Simulation summary

Task: estimate the MACE-MPA-0 (machine-learned potential) result for NiIrSi2 in Pmn21.
Answer: formation enthalpy -0.62 eV/atom

Q: What does MEAM (force field) give for MnCoNi2 in Pmmm (-0.75% uniaxial strain along [010])?
A: The mean atomic volume is 11.3 Å³ per atom.

Q: What does PBE+D3(BJ) give for Bi2Zn3S2Cl8 in C2/m (-1.5% biaxial strain in the (001) plane, other dimensions held)?
A: The energy relative to the unstrained structure is 4.233 meV per atom and the average in-plane stress (σ_xx + σ_yy)/2 (tensile > 0) is -1.452 GPa.

Task: estimate the Stillinger-Weber (force field) result for HgCdTe2 in R3m.
Answer: compression modulus 42 GPa

Q: What does PBEsol give for MgCd2ZnS4 in P3m1 (-3.6% uniaxial strain along [11-20], other dimensions held) (remark: without LO-TO splitting)?
A: The top zone-centre optical mode is 393 cm-1.

Q: What does PBE+U give for NiCo2YO6 in Cmcm?
A: The mean atomic volume is 11.5 Å³ per atom.

Task: estimate the PBE result for NbTaLi2O6 in C2 (-2% uniaxial strain along [010]).
Answer: calculated minimum direct band gap 3.894 eV

Q: What does PET-OMat-S (machine-learned potential) give for NbTa6C7 in Immm (+1% biaxial strain in the (010) plane)?
A: The mean atomic volume is 11.4 Å³ per atom.

Q: What does PET-OMat-S (machine-learned potential) give for layered perovskite Ti3La2Li2O10 (+1% biaxial strain in the (110) plane)?
A: The mean atomic volume is 12.0 Å³ per atom.

Q: What does PBE+D3 give for Cu2NBr in C2?
A: The avg. Fermi velocity v_F is 2.069 10⁵ m/s.

Task: estimate the PBE result for Bi2FeCr in P-3m1.
Answer: D(E) averaged from about 0.2 eV below to about 0.2 eV above E_F 1.273 states/eV per atom, avg. Fermi velocity v_F 2.662 10⁵ m/s, spin polarization near E_F -46.51 % and largest on-site spin moment 2.916 Bohr magnetons

Task: estimate the MACE-MPA-0 (machine-learned potential) result for ReO3 in P6322.
Answer: lowest optical phonon frequency at Γ (imaginary shown as negative) 182.6 cm-1